Simulation summary

[DFT-r2SCAN] CaBi2O5 (Cmcm), (023) surface, ending in O over O and O: Δz of surface O (positive away from the slab center) = -0.07 Å
[DFT-r2SCAN] ordered ZnTe₀.₂Se₀.₈ (I4̄m2, #119), (001) surface, outermost layer half a plane of Zn, subsurface Se, Zn, Se, Zn and Te: Δz of surface Zn (positive away from the slab center) = -1.19 Å
[DFT-r2SCAN] LaMg₄Co (Pmma, #51), (101) surface, outermost layer half a plane of Mg, subsurface La: Δz of surface Mg (positive away from the slab center) = -0.35 Å
[DFT-r2SCAN] RhGe (Pnma), (101) surface, ending in Ge over Ge and 2 Rh: Δz of surface Ge (positive away from the slab center) = -0.10 Å